Simulation summary

At the HSE06 (relaxed in HSE06) level, Cl_O in amorphous In-Ga-Zn-O (In:Ga:Zn = 1:3:6) (Fermi level at the CB minimum, reservoirs ½Cl2 and ½O2) (remark: a learned potential made the glass; not checked against measurements) shows a σ of the defect formation energy E^f over all sampled sites for q = +1 of 0.74 eV. According to HSE, substitutional Cl at the O site in amorphous InGaZnO4 (Fermi level at the CB minimum, reservoirs ½Cl2 and ½O2) (remark: a learned potential made the glass; not checked against measurements; some of its traps are shallow in r2SCAN, and may ionise in a larger cell) has a σ of the defect formation energy E^f over all sampled sites for q = -1 of 0.65 eV. According to r²SCAN, F interstitial in 2:1:3 (In:Ga:Zn) amorphous In-Ga-Zn oxide (E_F at the CBM, referenced to ½F2) (remark: a learned potential made the glass; not checked against measurements) has a σ of the defect formation energy E^f over all sampled sites for q = -1 of 0.24 eV. At the DD-PBE0 level, Cl on O's site in amorphous In-Ga-Zn oxide (In:Ga:Zn = 10:1:1) (Fermi level at the conduction band minimum, against ½Cl2 and ½O2) (remark: a learned potential made the glass; not checked against measurements; some sites trap no further electrons) shows a σ of the defect formation energy E^f over all sampled sites for q = +1 of 0.65 eV. According to HISS, F on O's site in amorphous In-Zn oxide (In:Zn = 1:5) (Fermi level at the conduction band minimum, against ½F2 and ½O2) (remark: a learned potential made the glass; not checked against measurements) has a σ of the defect formation energy E^f over all sampled sites for q = +1 of 0.35 eV. At the HSE level, oxygen vacancy (V_O) in amorphous indium gallium zinc oxide with In:Ga:Zn = 2:3:1 (E_F at the CBM, referenced to ½O2) (remark: a learned potential made the glass; not checked against measurements) shows a σ of the defect formation energy E^f over all sampled sites for q = +2 of 0.77 eV. At the r²SCAN level, interstitial F in amorphous In-Ga-Zn oxide (In:Ga:Zn = 1:1:2) (Fermi level at the conduction band minimum, against ½F2) (remark: a learned potential made the glass; not checked against measurements) shows a σ of the defect formation energy E^f over all sampled sites for q = -1 of 0.30 eV. At the r²SCAN level, a substitutional H on an O site in amorphous indium zinc oxide (In/Zn = 5/1) (Fermi level at the CB minimum, reservoirs ½O2 and ½H2) (remark: a learned potential made the glass; not checked against measurements; some of its traps are shallow in r2SCAN, and may ionise in a larger cell) shows a σ of the defect formation energy E^f over all sampled sites for q = -1 of 0.67 eV.